First-principles data

## orthorhombic sodium niobium sulfide (NaNbS3) (Amm2)
PET-OMAD-S (machine-learned potential) results
heat of formation: -0.89 eV atom⁻¹

## Ba2Zn2Pb (C2/c)
PBEsol results
remark: without LO-TO splitting
highest-frequency Γ mode without LO–TO splitting: 148 1/cm

## monoclinic C12H9NOS2 (P2_1/c), external pressure of 1 GPa
HSE06+D3(BJ) results
remark: without LO-TO splitting
highest-frequency Γ mode without LO–TO splitting: 3306 1/cm

## Lu2O3 (Cmcm), -1% biaxial strain in the (010) plane
LDA results
calculated electronic band gap: 2.29 eV
observed: unstrained Lu2O3 (Ia-3): band gap 5.5 eV